Calculated properties

## C40 TaSi2 (P6422), La substituting for Ta, 1 in 18
PBEsol results
substitution energy: 3.67 eV